Calculated properties

With r²SCAN+rVV10, we obtain for orthorhombic EuCsBr3 [Pnma, no. 62] a rms displacement along one axis at 298 K (Cs) of 0.221 Å, a rms displacement along one axis at 298 K (Eu) of 0.142 Å and a rms displacement along one axis at 298 K (Br) of 0.214 Å.